Computed values

## C₁₅H₂₀Cl₂SiZr [P1̄]
r²SCAN+SOC results
valence-band spin splitting Δ_v: 0.00 meV
valence-band spin-splitting coefficient α: 0.00 eV Å
CB spin splitting: 0.00 meV
k-linear conduction-band spin-splitting coefficient: 0.00 eV Å

## RbMgAsO4·6H2O [Pmn21]
r²SCAN+SOC results
valence-band spin splitting Δ_v: 2 meV
CB spin splitting: 0.00 meV

## B1 CdS
r²SCAN+SOC results
valence-band spin splitting Δ_v: 0.00 meV
valence-band spin-splitting coefficient α: 0.00 eV Å
CB spin splitting: 0.00 meV
k-linear conduction-band spin-splitting coefficient: 0.00 eV Å

## NaTl₂InCl₄ [P2/m]
r²SCAN+SOC results
valence-band spin splitting Δ_v: 0.00 meV
valence-band spin-splitting coefficient α: 0.00 eV Å
CB spin splitting: 0.00 meV
k-linear conduction-band spin-splitting coefficient: 0.00 eV Å

## BaAs₂O₆ [C2/c]
r²SCAN+SOC results
valence-band spin splitting Δ_v: 0.00 meV
valence-band spin-splitting coefficient α: 0.00 eV Å
CB spin splitting: 0.00 meV
k-linear conduction-band spin-splitting coefficient: 0.00 eV Å

## Na₂HgS₂ [Pbca]
r²SCAN+SOC results
valence-band spin splitting Δ_v: 0.00 meV
valence-band spin-splitting coefficient α: 0.00 eV Å
CB spin splitting: 0.00 meV
k-linear conduction-band spin-splitting coefficient: 0.00 eV Å

## Sr3ScP3 [Pnma]
r²SCAN+SOC results
valence-band spin splitting Δ_v: 0.00 meV
valence-band spin-splitting coefficient α: 0.00 eV Å
CB spin splitting: 0.00 meV
k-linear conduction-band spin-splitting coefficient: 0.00 eV Å

## CaGa₂Te₄ [I4̄]
r²SCAN+SOC results
valence-band spin splitting Δ_v: 220 meV
valence-band spin-splitting coefficient α: 0.45 eV Å
CB spin splitting: 4 meV
k-linear conduction-band spin-splitting coefficient: 0.14 eV Å

## KTaN₂ [I4̄2d]
r²SCAN+SOC results
valence-band spin splitting Δ_v: 0.00 meV
CB spin splitting: 0.00 meV
k-linear conduction-band spin-splitting coefficient: 0.07 eV Å

## MoO2IBr [Cc]
r²SCAN+SOC results
valence-band spin splitting Δ_v: 4 meV
valence-band spin-splitting coefficient α: 0.18 eV Å
CB spin splitting: 42 meV

## Tl2TiI4Cl2 [C2/m]
r²SCAN+SOC results
valence-band spin splitting Δ_v: 0.00 meV
valence-band spin-splitting coefficient α: 0.00 eV Å
CB spin splitting: 0.00 meV
k-linear conduction-band spin-splitting coefficient: 0.00 eV Å

## Pb₃Ga₁₀GeO₂₀ [C2/m]
r²SCAN+SOC results
valence-band spin splitting Δ_v: 0.00 meV
valence-band spin-splitting coefficient α: 0.00 eV Å
CB spin splitting: 0.00 meV
k-linear conduction-band spin-splitting coefficient: 0.00 eV Å

## AlS [R-3m]
r²SCAN+SOC results
valence-band spin splitting Δ_v: 0.00 meV
valence-band spin-splitting coefficient α: 0.00 eV Å
CB spin splitting: 0.00 meV
k-linear conduction-band spin-splitting coefficient: 0.00 eV Å

## InSnAsSe [P3m1]
r²SCAN+SOC results
valence-band spin splitting Δ_v: 100 meV
CB spin splitting: 31 meV
k-linear conduction-band spin-splitting coefficient: 0.64 eV Å

## AgScMo2O8 [P-3m1]
r²SCAN+SOC results
valence-band spin splitting Δ_v: 0.00 meV
valence-band spin-splitting coefficient α: 0.00 eV Å
CB spin splitting: 0.00 meV
k-linear conduction-band spin-splitting coefficient: 0.00 eV Å

## K2AgAs [Cmcm]
r²SCAN+SOC results
valence-band spin splitting Δ_v: 0.00 meV
valence-band spin-splitting coefficient α: 0.00 eV Å
CB spin splitting: 0.00 meV
k-linear conduction-band spin-splitting coefficient: 0.00 eV Å

## Rb₃NaW₂O₈ [P3̄m1]
r²SCAN+SOC results
valence-band spin splitting Δ_v: 0.00 meV
valence-band spin-splitting coefficient α: 0.00 eV Å
CB spin splitting: 0.00 meV
k-linear conduction-band spin-splitting coefficient: 0.00 eV Å

## Mg2TeO5 [C2/c]
r²SCAN+SOC results
valence-band spin splitting Δ_v: 0.00 meV
valence-band spin-splitting coefficient α: 0.00 eV Å
CB spin splitting: 0.00 meV
k-linear conduction-band spin-splitting coefficient: 0.00 eV Å

## Hf₃Ni₄Bi₂Sb₂ [I4̄2m]
r²SCAN+SOC results
valence-band spin splitting Δ_v: 33 meV
valence-band spin-splitting coefficient α: 0.54 eV Å
CB spin splitting: 0.00 meV
k-linear conduction-band spin-splitting coefficient: 0.22 eV Å

## KAgSn₂Br₆ [P1]
r²SCAN+SOC results
valence-band spin splitting Δ_v: 49 meV
valence-band spin-splitting coefficient α: 0.48 eV Å
CB spin splitting: 120 meV
k-linear conduction-band spin-splitting coefficient: 0.53 eV Å

## C19H14NP [P-1]
r²SCAN+SOC results
valence-band spin splitting Δ_v: 0.00 meV
valence-band spin-splitting coefficient α: 0.00 eV Å
CB spin splitting: 0.00 meV
k-linear conduction-band spin-splitting coefficient: 0.00 eV Å

## K2InSi4O10(OH) [P21/m]
r²SCAN+SOC results
valence-band spin splitting Δ_v: 0.00 meV
valence-band spin-splitting coefficient α: 0.00 eV Å
CB spin splitting: 0.00 meV
k-linear conduction-band spin-splitting coefficient: 0.00 eV Å

## BaLaAgO3 [P21/m]
r²SCAN+SOC results
valence-band spin splitting Δ_v: 0.00 meV
valence-band spin-splitting coefficient α: 0.00 eV Å
CB spin splitting: 0.00 meV
k-linear conduction-band spin-splitting coefficient: 0.00 eV Å

## Na₆OTe₂ [P3̄m1]
r²SCAN+SOC results
valence-band spin splitting Δ_v: 0.00 meV
valence-band spin-splitting coefficient α: 0.00 eV Å
CB spin splitting: 0.00 meV
k-linear conduction-band spin-splitting coefficient: 0.00 eV Å

## LiGaTeS [Cc]
r²SCAN+SOC results
valence-band spin splitting Δ_v: 13 meV
valence-band spin-splitting coefficient α: 0.26 eV Å
CB spin splitting: 35 meV
k-linear conduction-band spin-splitting coefficient: 0.58 eV Å

## Cs₃Br₃F [C2/m]
r²SCAN+SOC results
valence-band spin splitting Δ_v: 0.00 meV
valence-band spin-splitting coefficient α: 0.00 eV Å
CB spin splitting: 0.00 meV
k-linear conduction-band spin-splitting coefficient: 0.00 eV Å

## BeS [P6₃mc]
r²SCAN+SOC results
valence-band spin splitting Δ_v: 0.00 meV
CB spin splitting: 0.00 meV

## BaGeTeO₆ [P312]
r²SCAN+SOC results
valence-band spin splitting Δ_v: 25 meV
CB spin splitting: 0.00 meV

## K₂ScAlO₄ [I4̄]
r²SCAN+SOC results
valence-band spin splitting Δ_v: 0.00 meV
CB spin splitting: 0.00 meV

## C₆H₂N₁₀O₁₀ [P2₁/c]
r²SCAN+SOC results
valence-band spin splitting Δ_v: 0.00 meV
valence-band spin-splitting coefficient α: 0.00 eV Å
CB spin splitting: 0.00 meV
k-linear conduction-band spin-splitting coefficient: 0.00 eV Å

## C₂₇H₂₇NO₄ [P1]
r²SCAN+SOC results
valence-band spin splitting Δ_v: 0.00 meV
CB spin splitting: 0.00 meV

## Ba2MgH6 [P-3m1]
r²SCAN+SOC results
valence-band spin splitting Δ_v: 0.00 meV
valence-band spin-splitting coefficient α: 0.00 eV Å
CB spin splitting: 0.00 meV
k-linear conduction-band spin-splitting coefficient: 0.00 eV Å